{"compound": "BeZnSeTe", "space_group": "P3m1", "system": "+1.5% biaxial strain in the (0001) plane, other dimensions held", "method": "DFT-PBE", "average nearest-neighbor distance [Å]": 2.378, "minimum first-shell distance around Be [Å]": 2.253, "longest Be–X distance (X = first-shell neighbor) [Å]": 2.498}
{"compound": "MnRu3", "space_group": "Cmmm", "system": "on the lattice of MnFe3", "method": "DFT-PBE", "average nearest-neighbor distance [Å]": 2.386, "average distance from the Ru site to its 8 nearest neighbors [Å]": 2.460}